Simulation summary

cubic diamond (C), $\mathrm{N_{C}}$-$\mathrm{Be_{C}}$ complex, charge -1, atom: N with 3 C at 1.51 Å and 1 Be at 1.65 Å, part of the defect by HSE06 ΔSCF on r2SCAN geometries (remark: such values missed their lab check; one k-point can split like atoms by about 0.3 eV) -> core-level N 1s binding-energy shift (relative to N on C's site at charge +1) -3.50 eV
clean MgO(100), N atom (bonded to C and W, and to Mg of the surface) of intact adsorbed W(NtBu)2(NMe2)2, at a coverage of 0.57/nm² by r2SCAN ΔSCF on r2SCAN+rVV10 geometries (remark: not checked against measurements) -> core-level N 1s binding-energy shift (relative to N bonded to C and W in gaseous W(NtBu)2(NMe2)2) -0.11 eV, initial-state part of the N 1s shift (relative to N bonded to C and W in gaseous W(NtBu)2(NMe2)2) 0.64 eV, final-state (screening) part of the N 1s shift (relative to N bonded to C and W in gaseous W(NtBu)2(NMe2)2) -0.75 eV
Si$_3$N$_4$(0001) (β phase, OH: 6.0 nm⁻², NH: 6.0 nm⁻²), N atom (in C16H40N4Ta, which has no bond to the surface; bonded to 2 C and Ta; one of 2 alike) of reacted Ta(NtBu)(NEt2)3 (turned into C16H40N4Ta (with H from the slab, with no bond to the surface)), at a coverage of 0.67/nm² by HSE06 ΔSCF on r2SCAN+rVV10 geometries (remark: not checked against measurements; the surface is metastable, as it has a lower form; other products may be lower) -> core-level N 1s binding-energy shift (relative to N bonded to 2 C and Ta in gaseous Ta(NtBu)(NEt2)3) 1.16 eV
W(110), with half a layer of O in threefold hollows (2×1), N atom (in C6H18HfN3; bonded to 2 C and Hf, and to W of the surface) of the adsorbed product of the step Hf(NMe2)4 → Hf(NMe2)3* + NMe2*, coverage 0.88 per nm² by r2SCAN ΔSCF on r2SCAN+rVV10 geometries (remark: not checked against measurements; the product may have lower forms) -> core-level N 1s binding-energy shift (relative to N bonded to 2 C and Hf in gaseous Hf(NMe2)4, after adding the adsorbate-free surface's work function) 0.43 eV, initial-state part of the N 1s shift (relative to N bonded to 2 C and Hf in gaseous Hf(NMe2)4, after adding the adsorbate-free surface's work function) 2.65 eV, final-state (screening) part of the N 1s shift (relative to N bonded to 2 C and Hf in gaseous Hf(NMe2)4, after adding the adsorbate-free surface's work function) -2.22 eV